the reaction Ru(acac)3* → Ru(acac)2* + acac* on Ru(0001) precovered with 13.2 Al per nm², 1.59 nm² cell, acac: acetylacetonate / optB88-vdW//rev-vdW-DF2 (remark: the same calculation in rev-vdW-DF2 missed its lab check on clean surfaces' barriers; the surface itself rearranges; the search may have missed a lower arrangement of the layer; DFT didn't follow the whole path) / barrier height from the adsorbed reactant to the transition state: 0.36 eV / transition-state energy relative to the gas-phase reactant: -2.52 eV